crystal; symmetry; functional; result
Na4Pm3S8Y; No. 166; r²SCAN; conduction-band effective mass 0.64 m0
VCuAl2; P4/mmm; r²SCAN; "average Bader charge of V 0.26 e; average Bader charge of Cu -1.33 e; average Bader charge of Al 0.53 e"